Q: What does r²SCAN+D3(BJ) give for Zr_{Ti} (site 7 of 7) in hafnium titanium silicide HfTi7Si8 (No. 6) (1 of 14 replaced) (remark: doubtful: it includes the strain energy of another functional's geometry)?
A: The ΔE_sub is -0.09 eV.

Q: What does rev-vdW-DF2 give for In_{Pt} (next to 3 S, 1 Se and 2 Te) in Pt3TeS3Se2 (No. 8) (1 of 9 replaced)?
A: The ΔE_sub is 0.23 eV.

Task: estimate the MACE-MPA-0+D3(BJ) (machine-learned potential) result for P_{O} (site 1 of 3) in hafnium titanium oxide HfTi3O8 (No. 21) (1 of 24 replaced).
Answer: ΔE_sub 7.23 eV

Task: estimate the SevenNet-l3i5 (machine-learned potential) result for H_{O} (next to 3 Mg and 1 Zn) in magnesium zinc oxide MgZn2O3 (No. 156) (1 of 12 replaced).
Answer: ΔE_sub 4.85 eV

Q: What does revPBE give for Sb_{Sn} (site 2 of 2) in Sn3GeO8 (No. 71) (1 of 6 replaced) (remark: doubtful: it includes the strain energy of another functional's geometry)?
A: The ΔE_sub is 1.30 eV.

Q: What does DFT-r2SCAN give for As_{N} in wurtzite indium(III) nitride (No. 186) (1 of 18 replaced)?
A: The ΔE_sub is 1.03 eV.

Task: estimate the PBE+D3 result for Sb_{Sn} in tin magnesium oxide SnMgO2 (No. 11) (1 of 8 replaced) (remark: doubtful: it includes the strain energy of another functional's geometry).
Answer: ΔE_sub 1.37 eV

Task: estimate the DFT-PBEsol result for Ga_{Si} in beta-silicon nitride (No. 176) (1 of 12 replaced).
Answer: ΔE_sub 3.56 eV

Task: estimate the DFT-PBE result for Ta_{Ti} in titanium ruthenium oxide TiRuO4 (No. 65) (1 of 4 replaced).
Answer: ΔE_sub -0.09 eV

Task: estimate the DFT-PBE result for In_{Pb} in PTO (No. 6) (1 of 6 replaced).
Answer: ΔE_sub 1.04 eV

Task: estimate the PBE+D3(BJ) result for Cl_{Te} (site 3 of 5) in Sb4STe5 (No. 1) (1 of 15 replaced).
Answer: ΔE_sub -0.33 eV

Q: What does DFT-PBEsol give for Ga_{Sn} (site 1 of 2) in tin(IV) nitride (No. 159) (1 of 12 replaced)?
A: The ΔE_sub is 0.46 eV.